The reaction O-W(NtBu)2(NMe2)* + H2 → O-WH(NtBu)2* + HNMe2 (co-reactant's ligand exchange; following O-H* + W(NtBu)2(NMe2)2 → O-W(NtBu)2(NMe2)* + HNMe2; the grafted W is bonded to one O of the surface) on α-cristobalite SiO2(101) with 4.9 single silanols per nm² (1.63 nm² cell) was studied in HSE06-D3(BJ)//r²SCAN+rVV10 (remark: not checked against measurements), where its reactant adsorption energy (negative if bound) equals -0.11 eV, its E_rxn (non-interacting reactants to non-interacting products) equals 0.81 eV, its energy of the separated products relative to the separated reactants for the best site identified equals 0.77 eV, its E(adsorbed products before desorption) − E(separated reactants) equals -0.39 eV and its energy required to desorb the gaseous product equals 1.19 eV.